When cubic HfCu4Zn in #216 is calculated with PET-OMat-S (machine-learned potential), the bulk modulus is 133 GPa. When tetragonal Ta2MnPt9 in #123 (on the lattice of Zr2MnPt9) is calculated with PBEsol, the net moment is 0.41 μB/atom. When cubic NbRhCoCu in #216 is calculated with MACE-MPA-0 (machine-learned potential) (remark: without LO-TO splitting), the top optical phonon is 209 cm-1. We ran rev-vdW-DF2 on In2Bi2Se5 in P-3m1 and found that its volume is 27.4 Å³/atom.